First-principles data

Calculations on an O atom (bonded to 2 In and 2 Zn; 3.63 Å from the defect) at interstitial H (charge +1; as a hydroxyl; nearest metals Zn at 2.5 Å, Zn at 2.5 Å, Zn at 2.6 Å, In at 2.7 Å and In at 3.2 Å) in amorphous In-Ga-Zn oxide (In:Ga:Zn = 2:1:3) with r²SCAN (remark: not checked against measurements; a learned potential made the glass; includes a lasting rearrangement of the glass; without the cell's charged background, about 0.2 eV higher per unit of positive charge; with the core hole its sign may differ) yield an initial-state O 1s binding-energy shift (relative to its element's mean in the defect-free film) of 0.04 eV and an initial-state O 1s binding-energy shift (relative to the same atom without the defect) of 0.08 eV.
With G0W0@ωB97X-D3(BJ)//ωB97X-D3(BJ), we obtain for gaseous AlCl(NHMe) (name: chloro(methylamido)aluminium) (remark: not checked against measurements) a binding energy of occupied level 7 (counted from the highest, with levels of like energy grouped) of 15.0 eV, a binding energy of occupied level 8 (counted from the highest, with levels of like energy grouped) of 16.6 eV, a binding energy of occupied level 9 (counted from the highest, with levels of like energy grouped) of 21.8 eV, a binding energy of occupied level 10 (counted from the highest, with levels of like energy grouped) of 24.6 eV and a binding energy of occupied level 11 (counted from the highest, with levels of like energy grouped) of 27.0 eV.
Calculations on an Ag dopant on a Li site in ferroelectric LiNbO$_3$ with r²SCAN (remark: this charge state isn't settled) yield a distance from the Ag atom to its nearest neighbour, O (charge +2) of 2.13 Å, a displacement of the Ag atom from the lattice site (charge +2) of 0.06 Å, a distance from the Ag atom to its nearest neighbour, O (charge -1) of 2.17 Å and a displacement of the Ag atom from the lattice site (charge -1) of 0.55 Å.
Calculations on aqueous SiH(OH)-SiH2 in the ring SiH(OH)(SiH2)5 (before any attack on the bond shown by the dash) with ωB97M-V/SMD//B3LYP-D4 yield a Si-Si Wiberg bond order (bond to the leaving group) of 0.97, an intrinsic atomic orbital charge on the central Si of 0.71 e, an intrinsic atomic orbital charge on the leaving Si of 0.19 e, a HOMO energy of -9.271 eV and a LUMO energy (may be a diffuse state) of 0.668 eV.
Calculations on O vacancy with added F near the amorphous HfO$_2$/amorphous InGa$_3$Zn$_2$O$_8$ interface (2.0 Å into the amorphous HfO2 from interface 1) with HSE06 (remark: one site in one model; includes a wider rearrangement of the stack; a lower state of another sort isn't counted; a lower structure may be missing; not checked against measurements) yield a binding energy (positive if bound) relative to interstitial F 4.0 Å into the amorphous HfO2 (Fermi level at the VBM of amorphous InGa3Zn2O8) of 0.39 eV and a binding energy (positive if bound) relative to interstitial F 4.0 Å into the amorphous HfO2 (Fermi level at mid-gap of amorphous InGa3Zn2O8) of 0.39 eV.
Calculations on a La dopant on a Ca site in CaF$_2$ (Fm$\bar{3}$m) (net spin 0 μB at charge +1 and 1 μB at charge 0) with r2SCAN + one-dimensional multiphonon theory with HSE06 coupling (remark: from an extrapolated curve; such values missed their lab check badly, and real capture can be far faster) yield a direct multiphonon capture cross-section at 300 K (electron capture at charge +1) of 6.7e-15 cm².
With harmonic transition-state theory on rev-vdW-DF2, we obtain for the reaction H2O* + O* → 2 OH* on Ni-terminated δ-Ni2Si(100) (axes b < a < c) precovered with 15.3 Si per nm² (1.05 nm² cell) (remark: this method missed its lab check on clean surfaces' barriers; a lower minimum lies just before the saddle) a log10 of the forward rate constant in s⁻¹ (200 °C, per site at unit coverages) of 13.0, a log10 of the forward rate constant in s⁻¹ (300 °C, per site at unit coverages) of 13.1 and a log10 of the forward rate constant in s⁻¹ (400 °C, per site at unit coverages) of 13.1.
With HSE06 ΔSCF on r2SCAN+rVV10 geometries, we obtain for a surface O atom (bonded to H and 2 Zr, and to Ti of the adsorbate; 0.1 Å above the adsorbate-free surface's top heavy atom) beside the adsorbed product of the step O-H* + Ti(OiPr)4 → O-Ti(OiPr)3* + iPrOH on (001)-oriented monoclinic ZrO$_2$ after surface hydroxylation (7.5 × 10¹⁴ OH/cm² in bridging sites) (coverage 0.93 per nm²) (remark: its lab check passed, but had no case like this; the product may have lower forms) a core-level O 1s binding energy (from the vacuum level of the adsorbate-free surface, calibrated to one measured line) of 537.07 eV and a core-level O 1s binding-energy shift (relative to the substrate's own line) of 2.02 eV.
Calculations on an individual Sb atom on the (111) surface of Ir with RPBE (remark: not checked against measurements) yield an adsorption energy from the free atom (negative if bound) of -3.987 eV.
With PBEsol on r2SCAN+rVV10 geometries, we obtain for CaTiO$_3$ in the perovskite structure with 1 Sr and 1 Zr substituting for Ca and Ti, respectively, per 8 f.u. (one quasi-random cell, stress-free, space group P1, pseudocubic axes a ≤ b ≤ c) (remark: this method missed its lab check) an optical permittivity along a of 5.95, an optical permittivity along b of 5.90 and an optical permittivity along c of 5.87.
With r2SCAN+rVV10, we obtain for SiMe3Cl adsorbed on fluorinated α-Al2O3(1-102), with 8.2 terminal F and 8.2 bridging F per nm² (coverage 0.82 per nm², intact) (remark: the surface is metastable, as it has a lower form; a bond of the surface opens) a net Bader charge on the adsorbate of 0.10 e and a vacuum level shift on adsorption of -2.71 eV.
Calculations on solid Cr(tBu-amd)2(C4H6N3) (C4H6N3 has SMILES Cc1n[n-]c(C)n1) (molecular crystal, space group C2/c, 2 formula units per primitive cell) with rev-vdW-DF2 (remark: this method missed its lab check on differences between like compounds; this functional's sublimation energies depend on the pseudopotentials) yield a static sublimation energy (no vibrations) of 149.2 kJ/mol, a sublimation enthalpy at 298 K of 144.5 kJ/mol, an energy to separate the crystal into unrelaxed molecules of 159.7 kJ/mol and an energy change of a free molecule on relaxing from its shape in the crystal of -10.5 kJ/mol.